DFT results

rev-vdW-DF2//r2SCAN+rVV10 run on Ru(0001) whose terrace holds 1.0 Cl atoms per nm², etch step *RuO + *Cl → RuOCl(g) (the Ru is an adatom, and takes Cl from the terrace), 1.01 nm² cell (remark: not checked against measurements; a structure isn't fully relaxed) finished: reaction energy (to the adsorbed product in its lowest form found) = -0.12 eV
PBE0-D3(BJ) on r2SCAN+rVV10 geometries run on hydrogenated amorphous SiC with 42 atomic percent hydrogen (simulated as Si40C44H60), reaction Si-Si + H2O → Si-OH + H-Si of one molecule with one Si-Si bond, lowest found in a search over such bonds (remark: the same calculation in r2SCAN+rVV10 missed its lab check on reaction energies; the glass is a bond-switching model) finished: reaction energy (from the free gas and the empty glass, negative if favourable) = -1.42 eV
rev-vdW-DF2//r2SCAN+rVV10 run on amorphous SiO2 with an OH density of 4.1 per nm², holding the product of O-H* + MoO2Br2 → O-MoO2Br* + HBr, reaction MoO2Br* + H2 → MoHO2* + HBr, 1.45 nm² cell (remark: not checked against measurements; one patch of a glass that a learned potential made; the reference surface relaxed to a lower form; the slab has a lower form) finished: reaction energy (from the separated reactants to the adsorbed products) = 1.09 eV, reaction energy (from the separated reactants to the separated products) = 1.38 eV, desorption energy of the gaseous product = 0.30 eV
optB88-vdW//rev-vdW-DF2 run on the reaction RhCl(PF3)2* + Al(CH3)2* → Al(CH3)2Cl* + Rh(PF3)2* on Al/Rh-terminated RhAl(110) (remark: this method puts whole depositions too far uphill) finished: reaction energy (each species adsorbed separately) = -1.00 eV
r2SCAN+rVV10//rev-vdW-DF2 run on scission of surface-bound CHCHC into surface-bound CHC and CH on Ir(211) (remark: not checked against measurements) finished: reaction energy (each species adsorbed separately) = -0.22 eV
rev-vdW-DF2 run on the reaction H2* + Cl* → HCl* + H* on Mo(321) (remark: not checked against measurements) finished: reaction energy (each species adsorbed separately) = 1.69 eV
optB88-vdW//rev-vdW-DF2 run on reaction AlH(Me-amd)* → Al(Me-amd)* + H* on Al/Sc-terminated Al3Sc(111), Me-amd: N,N'-dimethylacetamidinate (remark: this method puts whole depositions too far uphill) finished: reaction energy (each species adsorbed separately) = 0.09 eV
r2SCAN+rVV10//rev-vdW-DF2 run on reaction Cu(dmap)2* → Cu(dmap)* + dmap* on Cu(111), dmap: 1-dimethylamino-2-propoxide (remark: this method puts whole depositions too far uphill) finished: reaction energy (each species adsorbed separately) = -0.74 eV
optB88-vdW//r2SCAN+rVV10 run on a-HfO2 with an OH site density of 6.7 sites/nm², reaction O-[C6H11]* + MoCl5 → O-MoCl4* + [C6H11]Cl at a full inhibitor layer of 3-hexyne (bound by hexyne + H* → C6H11*; 2.5 per nm²), 1.19 nm² cell (remark: not checked against measurements; one patch of a glass that a learned potential made; the separated products may be too high) finished: reaction energy (from the separated reactants to the separated products) = -0.38 eV
RPBE//r2SCAN+rVV10 run on otherwise saturated H/Si(110) surface, reaction SiCl3* + H* → SiCl2* + HCl(g) (elimination from an adsorbed fragment; the group's Cl leaves with the other site's H, and its Si atom bonds to that site) at two bonded surface atoms (Ge-SiCl3 and Ge-H), 1.25 nm² cell (remark: not checked against measurements) finished: reaction energy (to the separated products) = 1.79 eV, reaction energy (to the adsorbed products, before desorption) = 1.90 eV, desorption energy of the gaseous product = -0.11 eV
r2SCAN+rVV10//rev-vdW-DF2 run on surface reaction Al(CH3CH(CH2)CH3)3I(ads) → Al(CH3CH(CH2)CH3)2I(ads) + CH3CH(CH2)CH3(ads) on aluminum-terminated Al3Ti(110) (remark: this method puts whole depositions too far uphill) finished: reaction energy (each species adsorbed separately) = -0.42 eV
optB88-vdW//rev-vdW-DF2 run on CHNH* → CNH* + H* on the Ni/Si-terminated NiSi(010) surface (lattice parameters b < a < c) (remark: not checked against measurements) finished: reaction energy (each species adsorbed separately) = 0.59 eV
r2SCAN+rVV10//rev-vdW-DF2 run on decomposition of the RhCl adsorbate to Rh and Cl adatoms on rhodium (111) (remark: this method puts whole depositions too far uphill; the slab's lower magnetic state isn't used) finished: reaction energy (each species adsorbed separately) = -0.03 eV
optB88-vdW//rev-vdW-DF2 run on reaction CHNH* → CH* + NH* on Si/Ti-terminated C54-TiSi2(131) (axes a < b < c) (remark: not checked against measurements) finished: reaction energy (each species adsorbed separately) = -1.12 eV
optB88-vdW//rev-vdW-DF2 run on reaction Ti(N(CH3)2)3Cp(NH)* + H* → Ti(N(CH3)2)2Cp(NH)* + HN(CH3)2* on N/Ti-terminated TiN(100) (remark: this method puts whole depositions too far uphill) finished: reaction energy (each species adsorbed separately) = -1.88 eV
rev-vdW-DF2//r2SCAN+rVV10 run on W(110) (clean surface), reaction [C2H5S]* + HfCl4 → Cl* + [C2H5S]HfCl3* at a full inhibitor layer of ethanethiol (bound by EtSH → C2H5S* + ½ H2; 6.1 per nm²), less one molecule per cell,, 1.48 nm² cell (remark: not checked against measurements; the separated products may be too high) finished: reaction energy (from the separated reactants to the separated products) = 0.75 eV
r2SCAN+rVV10 run on hydrogen-terminated silicon (110) with one Si-H bond per top-layer atom, etch step (*Si)(*SiH)2SiF + F2(g) → (*Si)(*SiH)SiF2 + *SiHF (F2 breaking the Si-Si chain bond), 1.25 nm² cell (remark: not checked against measurements; the molecule's second half may instead land elsewhere or escape) finished: reaction energy (from the separated reactants to the product) = -7.07 eV
optB88-vdW//r2SCAN+rVV10 run on a-Ta2O5 with an OH site density of 4.7 sites/nm², reaction O-H* + Ru(tmm)(CO)3 → O-Ru(CO)3(tmm·H)* (Ru(tmm)(CO)3 = tricarbonyl(trimethylenemethane)ruthenium) at a full inhibitor layer of bis(dimethylamino)dimethylsilane (bound by SiMe2(NMe2)2 + H* → SiC4H12N* + C2H7N; 3.1 per nm²), less one molecule per cell,, 1.27 nm² cell (remark: not checked against measurements; one patch of a glass that a learned potential made; the slab has a lower form) finished: reaction energy (from the separated reactants to the adsorbed products) = -0.47 eV
r2SCAN+rVV10 run on wurtzite CoO(0001) with 5.7 bridging OH per nm² (a model of cobalt's native oxide), reaction C6H6N* + H* → aniline at a full inhibitor layer of aniline (bound by aniline + OH* → C6H6N* + H2O; 3.6 per nm²), 1.40 nm² cell (remark: this method missed its lab check on layers' densities and losses) finished: reaction energy (to the adsorbed products) = 0.59 eV
rev-vdW-DF2 run on cleavage of hydrogen from surface-bound HN(CH3)2, with N(CH3)2 and H both staying adsorbed, on tetragonal WSi2(112) terminated by silicon (remark: not checked against measurements) finished: reaction energy (each species adsorbed separately) = -0.45 eV
r2SCAN+rVV10//rev-vdW-DF2 run on the reaction NH3* + I* → NH2* + HI* on Si-terminated TaSi2(10-12) (remark: not checked against measurements; the surface itself rearranges) finished: reaction energy (each species adsorbed separately) = 1.01 eV
r2SCAN+rVV10 run on a-Al2O3 with an OH site density of 7.2 sites/nm², reaction GeCl4 → GeCl3* + Cl*, 1.11 nm² cell (remark: not checked against measurements; a product has no bond to the surface, and might desorb; one patch of a glass that a learned potential made; the slab has a lower form) finished: reaction energy (from the separated reactants to the adsorbed products) = -1.12 eV
HSE06-D3(BJ)//r2SCAN+rVV10 run on bare bixbyite In2O3(111), etch step HBr(g) → Br (on 3 In) + H (on 1 O) (HBr splitting its H-Br bond, starting over In and O), 1.78 nm² cell (remark: not checked against measurements) finished: reaction energy (from the separated reactants to the product) = -3.10 eV
r2SCAN+rVV10 run on clean Ti(0001) slab, etch step XeF2(g) → F (on 3 Ti) + XeF (on 3 Ti) (XeF2 breaking its Xe-F bond), 1.19 nm² cell (remark: not checked against measurements; r2SCAN+rVV10's magnetism here may be an artefact) finished: reaction energy (from the separated reactants to the product) = -5.60 eV